Calculated properties

Within HISS, a monovacancy in cubic diamond (C) (net spin 0 μB at charge 0 and 1 μB at charge -1, in a metastable form at charge -1) (remark: the spin is unsure; may be a broken-symmetry spin state; this method missed its lab check) is found to have a (-1/0) thermodynamic transition level above the valence band edge of 3.04 eV and a (-1/0) thermodynamic transition level below the conduction band edge of 2.98 eV. Cl in an interstitial position in rutile GeO2 was studied in r2SCAN with HSE06 band edges (remark: a lower state may be missing; an unsure finite-size correction; a charge may not be stable; the host's gap may be too narrow), where its (+2/+3) thermodynamic transition level above the valence band edge equals 1.19 eV and its (+2/+3) thermodynamic transition level below the conduction band edge equals 2.57 eV. Within DFT-r2SCAN, Sb on Si's site next to interstitial F in diamond cubic Si (Fd-3m) (in its lowest form at each charge) (remark: the pair may not be bound; one charge would lose its carrier to a band) is found to have a (0/+2) thermodynamic transition level above the valence band edge of -0.04 eV, a pressure coefficient of the (+2/0) transition level relative to the valence band maximum of -20 meV/GPa and a rate of change with pressure of E_C − E_T for the (+2/0) level of 2 meV/GPa. Within DFT-HSE06, an adsorbed Cl adatom on a free-standing single puckered layer of SnSe (remark: one charge is never the lowest in HSE06 (negative U); such values missed their lab check) is found to have a (0/+1) thermodynamic transition level above the valence band edge of 0.48 eV, a (0/+1) thermodynamic transition level below the conduction band edge of 1.12 eV, an ε(+1/0) − E_vac of -4.29 eV, a (-1/0) thermodynamic transition level above the valence band edge of 0.38 eV, a (-1/0) thermodynamic transition level below the conduction band edge of 1.22 eV and an ε(0/-1) − E_vac of -4.39 eV. Within dielectric-dependent range-separated hybrid r2SCAN, single S vacancy in a freestanding 1T-PtS2 monolayer (remark: such values missed their lab check) is found to have a (0/+1) thermodynamic transition level above the valence band edge of 0.74 eV, a (0/+1) thermodynamic transition level below the conduction band edge of 2.42 eV, an ε(+1/0) − E_vac of -6.52 eV, a (-1/0) thermodynamic transition level above the valence band edge of 2.35 eV, a (-1/0) thermodynamic transition level below the conduction band edge of 0.81 eV and an ε(0/-1) − E_vac of -4.91 eV. As substituting for B in h-BN (P6_3/mmc, #194) was studied in DD-RSH-CAM (remark: a charge may not be stable), where its (+1/+2) thermodynamic transition level above the valence band edge equals 1.37 eV, its (+1/+2) thermodynamic transition level below the conduction band edge equals 5.36 eV, its (0/+1) thermodynamic transition level above the valence band edge equals 1.59 eV and its (0/+1) thermodynamic transition level below the conduction band edge equals 5.14 eV. hafnium adatom on free-standing single-layer 1T-HfSe2 was studied in rev-vdW-DF2 (remark: such values missed their lab check), where its (-1/0) thermodynamic transition level above the valence band edge equals 0.56 eV, its (-1/0) thermodynamic transition level below the conduction band edge equals 0.01 eV and its ε(0/-1) − E_vac equals -5.14 eV. Within DFT-HSE06, interstitial O next to interstitial O in HfO2 (Pca21) (in its lowest form at each charge) (remark: not checked against measurements) is found to have a (-2/0) thermodynamic transition level above the valence band edge of 2.28 eV, a pressure coefficient of the (0/-2) transition level relative to the valence band maximum of 4 meV/GPa and a rate of change with pressure of E_C − E_T for the (0/-2) level of 5 meV/GPa. Re on Ga's site in ZnInGaO4 (R3m) was studied in DFT-HSE06 (remark: spin-orbit coupling matters here, and is left out; less sure for a partly filled d or f shell; the host's gap may be too narrow), where its (+3/+4) thermodynamic transition level above the valence band edge equals 0.55 eV, its (+3/+4) thermodynamic transition level below the conduction band edge equals 2.49 eV, its (+2/+3) thermodynamic transition level above the valence band edge equals 1.07 eV, its (+2/+3) thermodynamic transition level below the conduction band edge equals 1.97 eV, its (+1/+2) thermodynamic transition level above the valence band edge equals 2.36 eV and its (+1/+2) thermodynamic transition level below the conduction band edge equals 0.68 eV. Ag adatom on free-standing phosphorene was studied in dielectric-dependent range-separated hybrid r2SCAN (remark: depends on the cell's size; such values missed their lab check), where its (-1/0) thermodynamic transition level above the valence band edge equals 2.04 eV, its (-1/0) thermodynamic transition level below the conduction band edge equals 0.11 eV and its ε(0/-1) − E_vac equals -3.72 eV. Rh substituting for Ti in anatase (O2Ti) was studied in DFT-HSE06 (remark: less sure for a partly filled d or f shell; the host's gap is unsure), where its (+1/+2) thermodynamic transition level above the valence band edge equals 0.95 eV, its (+1/+2) thermodynamic transition level below the conduction band edge equals 2.73 eV, its (0/+1) thermodynamic transition level above the valence band edge equals 1.36 eV, its (0/+1) thermodynamic transition level below the conduction band edge equals 2.33 eV, its (-1/0) thermodynamic transition level above the valence band edge equals 2.04 eV and its (-1/0) thermodynamic transition level below the conduction band edge equals 1.65 eV. Pb substituting for Si in α-N4Si3 (on the 6c site with 4 N neighbours at a mean 1.74 Å) was studied in r2SCAN with HSE06 band edges (remark: spin-orbit coupling matters here, and is left out; the host's gap may be too narrow), where its (-2/0) thermodynamic transition level above the valence band edge equals 3.31 eV and its (-2/0) thermodynamic transition level below the conduction band edge equals 2.82 eV. Within dielectric-dependent range-separated hybrid r2SCAN, Nb on W's site in free-standing monolayer WSe2 (2H) under 2% biaxial compression (remark: depends on the cell's size; such values missed their lab check) is found to have a (-1/0) thermodynamic transition level above the valence band edge of 0.81 eV, a (-1/0) thermodynamic transition level below the conduction band edge of 1.85 eV and an ε(0/-1) − E_vac of -4.88 eV. Within r2SCAN+rVV10, substitutional defect Si_Sn in an unsupported 1T-SnSe2 sheet one monolayer thick (remark: such values missed their lab check) is found to have a (0/+2) thermodynamic transition level above the valence band edge of -0.20 eV, a (0/+2) thermodynamic transition level below the conduction band edge of 1.31 eV and an ε(+2/0) − E_vac of -6.54 eV. Within DD-RSH-CAM, Ga substituting for Al in normal spinel Al2MgO4 (remark: the host's gap may be too wide) is found to have a (-2/0) thermodynamic transition level above the valence band edge of 8.65 eV and a (-2/0) thermodynamic transition level below the conduction band edge of 0.58 eV. Within DD-RSH-CAM, Al on Ti's site in tetragonal BaTiO3 (P4mm) (remark: the perfect host is probably unstable at 0 K; this method missed its lab check) is found to have a (-1/+1) thermodynamic transition level above the valence band edge of 1.31 eV and a (-1/+1) thermodynamic transition level below the conduction band edge of 3.03 eV. Within r2SCAN+rVV10 + SOC, Re on the W sublattice in 2D Janus WSSe (2H, free-standing monolayer) (remark: such values missed their lab check) is found to have a (0/+1) thermodynamic transition level above the valence band edge of 0.92 eV, a (0/+1) thermodynamic transition level below the conduction band edge of 0.66 eV, an ε(+1/0) − E_vac of -4.51 eV, a (-1/0) thermodynamic transition level above the valence band edge of 1.71 eV, a (-1/0) thermodynamic transition level below the conduction band edge of -0.13 eV and an ε(0/-1) − E_vac of -3.72 eV. Within DD-r2SCAN, Li substituting for Ga in hexagonal GaN (net spin 3 μB at charge +1 and 2 μB at charge 0) (remark: the same atoms are lower as another defect; the spin is unsure) is found to have a (0/+1) thermodynamic transition level above the valence band edge of 0.33 eV and a (0/+1) thermodynamic transition level below the conduction band edge of 3.36 eV. A N interstitial in 2H-AlN (in its lowest form at each charge) was studied in DFT-HSE06 (remark: not checked against measurements), where its (0/+1) thermodynamic transition level above the valence band edge equals 2.20 eV, its pressure coefficient of the (+1/0) transition level relative to the valence band maximum equals -4 meV/GPa and its rate of change with pressure of E_C − E_T for the (+1/0) level equals 48 meV/GPa. P on Si's site in FeSi-type RuSi (P213) was studied in DFT-HSE06 (remark: an unsure finite-size correction; spin-orbit coupling matters here, and is left out; a less sure level; this method missed its lab check), where its (0/+1) thermodynamic transition level above the valence band edge equals 0.51 eV and its (0/+1) thermodynamic transition level below the conduction band edge equals 0.24 eV. As in an interstitial position in alpha-Ga2O3 was studied in r2SCAN with HSE06 band edges (remark: a lower state may be missing; an unsure finite-size correction; the host's gap may be too narrow), where its (+1/+3) thermodynamic transition level above the valence band edge equals 3.51 eV and its (+1/+3) thermodynamic transition level below the conduction band edge equals 1.12 eV. A H–Cl defect pair (H_i–Cl_O) in α-Al2O3 (in its lowest form at each charge) was studied in DD-r2SCAN (remark: not checked against measurements), where its (0/+2) thermodynamic transition level above the valence band edge equals 6.34 eV, its pressure coefficient of the (+2/0) transition level relative to the valence band maximum equals 0 meV/GPa and its rate of change with pressure of E_C − E_T for the (+2/0) level equals 51 meV/GPa. V_W point defect in a suspended 2H-WS2 monolayer was studied in DFT-HSE06 (remark: such values missed their lab check), where its (0/+1) thermodynamic transition level above the valence band edge equals -0.04 eV, its (0/+1) thermodynamic transition level below the conduction band edge equals 2.41 eV, its ε(+1/0) − E_vac equals -6.16 eV, its (-1/0) thermodynamic transition level above the valence band edge equals 1.28 eV, its (-1/0) thermodynamic transition level below the conduction band edge equals 1.09 eV and its ε(0/-1) − E_vac equals -4.84 eV. N on O's site in amorphous In-Ga oxide (In:Ga = 2:1) (at an O site originally bonded to Ga at 1.87 Å, Ga at 1.92 Å, In at 2.24 Å) was studied in DFT-r2SCAN (remark: a learned potential made the glass; not checked against measurements, and a related check on crystals missed; one site in one model; may include the glass's own relaxation), where its (-1/+1) thermodynamic transition level above the valence band edge equals 1.35 eV.